Computed values

Q: What does DFT-r2SCAN give for GaTi3N2 (space group P63/mmc)?
A: The in-plane strain for the best match to the ZnO(0001) substrate without symmetry breaking is 6.5 %, the minimum matching area on ZnO(0001) within 2% lattice mismatch is 145 Å², the epitaxial strain on ZnO(0001) (best simple symmetry-preserving lattice match) is 7.9 % and the strain ε at the optimal simple lattice match with ZnO(0001) is 7.9 %.

Task: estimate the DFT-r2SCAN result for Y3InN (yttrium indium nitride) (space group No. 221).
Answer: in-plane strain for the best match to the ZnO(0001) substrate without symmetry breaking 4.9 %, minimum matching area on ZnO(0001) within 2% lattice mismatch 118 Å², epitaxial strain on ZnO(0001) (best simple symmetry-preserving lattice match) 4.9 % and strain ε at the optimal simple lattice match with ZnO(0001) 4.9 %

Q: What does DFT-r2SCAN give for AlTa2C MAX phase?
A: The in-plane strain for the best match to the ZnO(0001) substrate without symmetry breaking is 5.2 %, the minimum matching area on ZnO(0001) within 2% lattice mismatch is 109 Å², the epitaxial strain on ZnO(0001) (best simple symmetry-preserving lattice match) is 5.2 % and the strain ε at the optimal simple lattice match with ZnO(0001) is 5.2 %.

Task: estimate the DFT-r2SCAN result for AlHf4N3 (aluminum hafnium nitride) (space group No. 194).
Answer: in-plane strain for the best match to the ZnO(0001) substrate without symmetry breaking 1.5 %, minimum matching area on ZnO(0001) within 2% lattice mismatch 9.00 Å², epitaxial strain on ZnO(0001) (best simple symmetry-preserving lattice match) 1.5 % and strain ε at the optimal simple lattice match with ZnO(0001) 1.5 %

Task: estimate the DFT-r2SCAN result for Ti2AlN (titanium aluminum nitride) (space group No. 194).
Answer: in-plane strain for the best match to the ZnO(0001) substrate without symmetry breaking 5.9 %, minimum matching area on ZnO(0001) within 2% lattice mismatch 145 Å², epitaxial strain on ZnO(0001) (best simple symmetry-preserving lattice match) 8.7 % and strain ε at the optimal simple lattice match with ZnO(0001) 8.7 %